{"compound": "AgBC4P2N2", "space_group": "Cmm2", "method": "DFT-PBEsol", "average ε_∞": 3.242, "long-wavelength refractive index n_∞ averaged over polarisation directions": 1.801}
{"compound": "GaP", "space_group": "P42/mnm, tetragonal", "experiment": "GaP (F-43m): electronic permittivity 9.1 (optical dielectric constant); GaP (zinc blende, F-43m): refractive index 3.452 (at 545 nm)", "method": "DFT-r2SCAN", "average ε_∞": 8.872, "long-wavelength refractive index n_∞ averaged over polarisation directions": 2.979}